formula & case & method & remark & leaving-group distance d(B–N_lg) at the attacked B [Å] & B···N separation of the attacked centre and the guest molecule's N [Å] & internuclear distance r from the transferred H to the N of the attacking molecule [Å] & distance between the leaving-group nitrogen and the transferring hydrogen [Å] \\
\hline
trigonally bonded (sp²) a-BN & reaction B-N + NH3 → B-NH2 + H-N of one molecule with one B-N bond, at one 1.48 Å bond picked for a low transition state, with the attacked B bonded to 3 N, and the leaving N to 3 B at angles of 102° and 143° to the bond, at the transition state & r2SCAN+rVV10 & the glass is a bond-switching model; the highest of 2 saddles & 2.00 & 1.58 & 1.02 & 2.74 \\